compound; space group; system; functional; result
Hg₃Te₂Se; Imm2, #44; -; r2SCAN; "density 7.75 g/cm³; energy above competing phases 8 meV/atom; cohesive energy 1.62 eV/atom; states at Fermi level 0.01 per eV per atom"
CaGeTe2; R-3m; temperature: 300, bands: hse06, carriers: electrons, doping: 19; strained cells' stresses (r²SCAN); longitudinal modulus, as AMSET was given it 85 GPa
Hg₂ZnS₃; Imm2, #44; -; DD-RSH-CAM with spin-orbit coupling; theoretical excess of the least direct gap over the band gap by DD-RSH-CAM 0.00 eV
Ag2MgSnSe4; P-42m; -; r2SCAN; magnetic moment 0.00 μB/atom